Within PBEsol on r2SCAN geometries, an extra Cu atom in amorphous HfO2 (mean over cells' lowest sites) (remark: not checked against measurements; a learned potential made the glass) is found to have a (2+/+) double donor level above the valence band of 1.02 eV.